Pd7Au3In [P1] | r2SCAN | 4d orbital population per Pd atom (occupied states) 9.4 | occupied Pd 4d band centre relative to E_F -2.22 eV | 5d orbital population per Au atom (occupied states) 9.7 | occupied Au 5d band centre relative to E_F -4.08 eV | 5s orbital population per In atom (occupied states) 1.1 | occupied In 5s band centre relative to E_F -6.39 eV
Tb5NiPb3 [P63/mcm] | r2SCAN | 5d orbital population per Tb atom (occupied states) 2.0 | occupied Tb 5d band centre relative to E_F -1.94 eV | 3d orbital population per Ni atom (occupied states) 8.9 | occupied Ni 3d band centre relative to E_F -2.06 eV | 6s orbital population per Pb atom (occupied states) 1.5 | occupied Pb 6s band centre relative to E_F -8.85 eV
Nd3FeO6 [Cmc21] | r2SCAN+U | 5d orbital population per Nd atom (occupied states) 1.2 | normalized first moment of the occupied Nd 5d projected density of states about the VBM -2.32 eV | 3d orbital population per Fe atom (occupied states) 5.7 | normalized first moment of the occupied Fe 3d projected density of states about the VBM -4.88 eV | 2p orbital population per O atom (occupied states) 4.9 | normalized first moment of the occupied O 2p projected density of states about the VBM -1.79 eV
Nb2CrMn [P4/mmm, No. 123] | r2SCAN | 4d orbital population per Nb atom (occupied states) 4.2 | occupied Nb 4d band centre relative to E_F -2.39 eV | 3d orbital population per Cr atom (occupied states) 5.1 | occupied Cr 3d band centre relative to E_F -1.61 eV | 3d orbital population per Mn atom (occupied states) 5.9 | occupied Mn 3d band centre relative to E_F -1.73 eV
cobaltoblödite (Na2Co(SO4)2·4H2O) | r2SCAN+U | 2p orbital population per O atom (occupied states) 5.0 | normalized first moment of the occupied O 2p projected density of states about the VBM -3.61 eV
Sr3Zn5 [C2/m, No. 12] | r2SCAN | 3d orbital population per Zn atom (occupied states) 10 | occupied Zn 3d band centre relative to E_F -7.35 eV
Mn3Pd12Ge [P4/mmm] | r2SCAN | 4p orbital population per Ge atom (occupied states) 2.5 | occupied Ge 4p band centre relative to E_F -4.38 eV
Pu2(CN2)3 [C2/m, No. 12] | r2SCAN | 2p orbital population per N atom (occupied states) 3.8 | normalized first moment of the occupied N 2p projected density of states about the VBM -5.20 eV